Calculated properties

Compound, Symmetry, Theory, B0 [GPa]
Bi₃SbS₄Te₂, "Cm, no. 8", r2SCAN+D3(BJ), 34